First-principles data

At the PET-MAD-S 1.6 (machine-learned potential) level, rhombohedral BiCsF₆Na₂ in R3 shows a bulk modulus B0 of 31 GPa. At the PET-OMat-S (machine-learned potential) level, trigonal LuS₃Sc₂ in P3̄m1 shows a bulk modulus B0 of 99 GPa. At the SevenNet-l3i5 (machine-learned potential) level, monoclinic Li₂S₃Si in Cc shows a bulk modulus B0 of 30 GPa. At the DFT-HSE06 level, cubic CaH₆IrK in F4̄3m shows a bulk modulus B0 of 40 GPa. At the DFT-PBEsol level, CaCdC2N4 in R-3m (1 + 1 superlattice) shows a bulk modulus B0 of 85 GPa. According to DFT-PBEsol, BaScSn in P4/nmm has a bulk modulus B0 of 36 GPa. According to PET-MAD-S 1.6 (machine-learned potential), monoclinic AlAs₄B₃Ga₂N₂ in Cm has a bulk modulus B0 of 116 GPa. According to DFT-PBEsol, HfNbW2N4 in P3m1 has a bulk modulus B0 of 342 GPa. According to PET-OMAD-S (machine-learned potential), orthorhombic Al₂InP₃ in Pmn2₁ has a bulk modulus B0 of 76 GPa. At the PET-OMAD-S (machine-learned potential) level, triclinic BaPd₄Sn₄Sr in P1̄ shows a bulk modulus B0 of 62 GPa. At the DFT-r2SCAN level, hcp ruthenium shows a bulk modulus B0 of 341 GPa. When Ru (P63/mmc) is measured, the bulk modulus is 320.8 GPa (300 K). At the PET-MAD-S 1.6 (machine-learned potential) level, Pb6SeSTe4 in C2/m shows a bulk modulus B0 of 43 GPa. According to DFT-HSE06, BaCaMg2In2 in P-3m1 has a bulk modulus B0 of 31 GPa. At the rVV10 level, CaAsS3 in R-3 shows a bulk modulus B0 of 26 GPa. At the DFT-PBEsol level, cubic Au₃BLa in Pm3̄m shows a bulk modulus B0 of 127 GPa. According to DFT-PBEsol, rhombohedral GeMgS₂ in R3̄m has a bulk modulus B0 of 75 GPa. At the PET-OMat-S (machine-learned potential) level, cubic Au₂GaMn in Fm3̄m shows a bulk modulus B0 of 106 GPa. According to PET-OMat-S (machine-learned potential), Ba4TeSI2 in P2/m has a bulk modulus B0 of 23 GPa. According to DFT-PBEsol, tetragonal Hf₂Mo₃Ta in P4mm has a bulk modulus B0 of 187 GPa. At the DFT-PBEsol level, orthorhombic HfSSe in Pnma shows a bulk modulus B0 of 84 GPa. According to DFT-PBEsol, hexagonal AlInZn₃ in P6₃mc has a bulk modulus B0 of 68 GPa. According to MACE-MPA-0 (machine-learned potential), cubic MoNb₂V in Fm3̄m has a bulk modulus B0 of 191 GPa. At the DFT-PBEsol level, orthorhombic Cs₂I₂KNaO in Immm shows a bulk modulus B0 of 14 GPa. At the PET-OMAD-S (machine-learned potential) level, tetragonal PtW in P4/nmm shows a bulk modulus B0 of 280 GPa.